Computed values

With r²SCAN+rVV10, we obtain for non-polar orthorhombic (Pbcn) HfO2 with Al on 12.5% of the cation sites and Mo on 6.25% of the cation sites (stress-free, one quasi-random Hf26Al4Mo2O64 cell) an effective coordination number of aluminum of 5.4, an average bond length of Al of 1.934 Å, an effective coordination number of hafnium of 5.7, an average bond length of Hf of 2.072 Å, an effective coordination number of molybdenum of 5.0 and an average bond length of Mo of 1.872 Å.